Computed values

formula & symmetry & case & functional & result \\
\hline
monoclinic Sc$_3$Ta$_2$NbC$_6$ (scandium tantalum niobium carbide) & C2/m & - & HSEsol+SOC & electronic density of states near the Fermi level (within about 0.4 eV) 0.108 states/eV per atom \\
orthorhombic ordered Hf$_{0.5}$Ti$_{1.5}$Ga & Pmc2$_1$ & neutral native Ti interstitial (Ti$_{\mathrm{i}}$), 24-atom cell & LAK & electronic density of states near the Fermi level (within about 0.4 eV) 0.910 states/eV per atom \\
tetragonal Ba$_2$IrO$_4$ (barium iridium oxide) & I4/mmm & S on the O site (SO) (next to 1 Ir), 1 in 20 & r2SCAN+D3(BJ) & electronic density of states near the Fermi level (within about 0.4 eV) 0.466 states/eV per atom \\
LaZnSi & P63/mmc & neutral Si interstitial, 36-atom cell & DFT (PBEsol) & electronic density of states near the Fermi level (within about 0.4 eV) 0.501 states/eV per atom \\
Co7Cu & R-3m & - & DFT-LDA & electronic density of states near the Fermi level (within about 0.4 eV) 1.176 states/eV per atom; spin polarization ratio near the Fermi energy -53.38 %; maximum spin magnetic moment on a single atom 1.597 μB \\
UPdAu4 & F-43m & - & DFT (PBEsol) & electronic density of states near the Fermi level (within about 0.4 eV) 2.643 states/eV per atom \\
orthorhombic ZrPd$_7$As$_2$ (zirconium palladium arsenide) & Fmmm & Pt on the Pd site (PtPd) (12-fold site), 1 in 21 & r2SCAN meta-GGA & electronic density of states near the Fermi level (within about 0.4 eV) 0.417 states/eV per atom \\
rhombohedral intermetallic PtCu$_3$ & R$\bar{3}$m & Zn on the Cu site (ZnCu) (site 2 of 4), 16.7% Zn & r2SCAN meta-GGA & electronic density of states near the Fermi level (within about 0.4 eV) 0.339 states/eV per atom \\
YPd4P2 & C2/m & Ag substituting for Pd (site 2 of 2), 1 in 16 & HISS & electronic density of states near the Fermi level (within about 0.4 eV) 0.281 states/eV per atom \\
alpha-copper(II) orthovanadate & P$\bar{1}$ & - & DFT-LDA & electronic density of states near the Fermi level (within about 0.4 eV) 0.496 states/eV per atom; maximum spin magnetic moment on a single atom 0.013 μB \\
1T-TiSe2 & P-3m1 & - & SOGGA & electronic density of states near the Fermi level (within about 0.4 eV) 0.366 states/eV per atom \\
monoclinic Hf$_2$TiSiGe & Cm & - & HSE06 hybrid DFT & electronic density of states near the Fermi level (within about 0.4 eV) 0.432 states/eV per atom; mixing enthalpy with respect to C2/m Hf$_2$TiSi$_2$ and C2/m Hf$_2$TiGe$_2$ 0.792 meV atom⁻¹ \\